K2PtCl4 [P4/mmm], Sb substituting for Pt, 16.7% Sb | HSE06@PBE (remark: doubtful) | theoretical widest gap near the Fermi level: 1.732 eV | theoretical gap between filled and empty levels: 1.732 eV | net spin moment of the cell: 1 μB | largest spin moment on one atom: 0.305 μB
SnGeS₃Se [P3m1, No. 156] | r2SCAN0 | theoretical widest gap near the Fermi level: 1.139 eV | theoretical gap between filled and empty levels: 1.139 eV